Calculations on Sn substituting for As (site 6 of 6) in In3Ga2AlAs6 (P3m1) (1 in 18) with r2SCAN meta-GGA (remark: doubtful: it includes the strain energy of another functional's geometry) yield a substitution energy E$_{sub}$ of 2.05 eV.
Calculations on Au2 Ba1 Ga3 (P-3m1) with r2SCAN meta-GGA yield a formation energy per atom of -0.45 eV per atom.
Calculations on the point defect Li$_{\mathrm{i}}$ (q = 0) in B1 Be2 F2 K1 O3 (R32) (36-atom cell, from the pure elements) with r²SCAN+rVV10 (remark: doubtful: it includes the strain energy of another functional's geometry) yield a defect formation enthalpy ΔH$_{f}$ of 1.67 eV.
With DFT (PBEsol), we obtain for the (10-10) surface of In6PN5 (P31m) (16.4 Å film) a surface energy γ of 1.30 J m-2.
Calculations on a neutral Sc-on-Ta antisite (site 2 of 2) in YScTa2O8 (P2) (24-atom cell) with DFT (PBEsol) yield a computed largest energy gap near the Fermi level of 3.969 eV and a computed HOMO-LUMO gap of 0.000 eV.
With DFT (PBEsol), we obtain for the point defect V$_{\mathrm{S}}$ (q = 0) (site 2 of 2) in a sheet of As2 S3 (30-atom cell) a thickness t measured between outermost atomic centres of 3.013 angstrom, a mean outward relaxation of the nearest neighbours around the defect of -0.199 angstrom and a largest displacement of a host atom of 0.821 angstrom.
Calculations on γ-InSe with PBE+D3(BJ) yield a V/N of 29.3 Å³/atom.
Calculations on Al2 Ga2 Ge1 Pd1 (R3m) with PET-OMat-S (machine-learned potential) yield a formation energy per atom of -0.25 eV per atom.
Calculations on Ge1 Hf1 O8 Sn2 (P2/m) with DFT-LDA (remark: doubtful: it includes the strain energy of another functional's geometry) yield a formation energy per atom of -2.45 eV per atom.
Calculations on a neutral Zr-on-Ti antisite (site 1 of 2) in ZrTi3O8 (Cmmm) (24-atom cell) with r²SCAN+D3(BJ) yield a computed largest energy gap near the Fermi level of 2.559 eV and a computed HOMO-LUMO gap of 2.559 eV.
With DFT (PBEsol), we obtain for Mo1 O9 W2 (Cmmm) a formation energy per atom of -2.09 eV per atom.
Calculations on O8 Pb1 Sn1 Zr2 (Cmm2) with DFT (PBEsol) yield a harmonic mean of the directional hole effective masses of 1.760 m₀ and an E$_{mix}$ (ref. PbSn$_{3}$O$_{8}$ and PbZr$_{3}$O$_{8}$, both Cmmm) of 21.97 meV per atom.